Calculated properties

We ran vdW-DF-cx on rhombohedral In₂Ga₂As₃P [R3m, No. 160] and found that its calculated band gap is 0.00 eV.

We ran DFT (LDA) on monoclinic SrAgO₂ [C2/m, No. 12] (under uniaxial strain of +1.2% in the [001] direction) and found that its calculated band gap is 0.64 eV.